{"formula": "Ag3ZnGa3", "sg": "P63/m", "xc": "r²SCAN", "DOS at the Fermi level [per eV per atom]": 0.27}
{"formula": "La2ScTe6Y3", "sg": "C2/m, no. 12", "xc": "r²SCAN+rVV10", "DOS at the Fermi level [per eV per atom]": 0.65}
{"formula": "AuHfN", "sg": "Pmmn, no. 59", "xc": "r²SCAN", "DOS at the Fermi level [per eV per atom]": 0.15}
{"formula": "As2LiPdSr", "sg": "I-4m2, no. 119", "xc": "r²SCAN", "DOS at the Fermi level [per eV per atom]": 0.26}
{"formula": "Y2RhPt", "sg": "Fm-3m", "xc": "r²SCAN", "DOS at the Fermi level [per eV per atom]": 0.43}
{"formula": "AlPd8Zn2", "sg": "C2/m, no. 12", "xc": "r²SCAN", "DOS at the Fermi level [per eV per atom]": 0.32}
{"formula": "Ag2AlBaS4", "sg": "I222, no. 23", "xc": "r²SCAN", "DOS at the Fermi level [per eV per atom]": 0.42}
{"formula": "CrMo5Nb6", "sg": "Immm, no. 71", "xc": "r²SCAN", "DOS at the Fermi level [per eV per atom]": 0.61}